{"formula": "TiNa2F6", "sg": "P-31m, No. 162", "xc": "PBEsol, harmonic", "lowest optical phonon at Γ (negative if imaginary) by PBEsol [cm⁻¹]": 47, "highest phonon at Γ without the LO shift by PBEsol [cm⁻¹]": 590, "lowest phonon among the waves that double the cell (negative if imaginary) by PBEsol [cm⁻¹]": 66, "most imaginary phonon (negative, or 0 if there is none) by PBEsol [cm⁻¹]": 0, "top of the phonon spectrum by PBEsol [cm⁻¹]": 661, "mean phonon frequency by PBEsol [cm⁻¹]": 267}
{"formula": "CuPN2", "sg": "I-42d", "xc": "PBEsol, harmonic", "lowest optical phonon at Γ (negative if imaginary) by PBEsol [cm⁻¹]": 120, "highest phonon at Γ without the LO shift by PBEsol [cm⁻¹]": 976, "lowest phonon among the waves that double the cell (negative if imaginary) by PBEsol [cm⁻¹]": 97, "most imaginary phonon (negative, or 0 if there is none) by PBEsol [cm⁻¹]": 0, "top of the phonon spectrum by PBEsol [cm⁻¹]": 1083, "mean phonon frequency by PBEsol [cm⁻¹]": 485}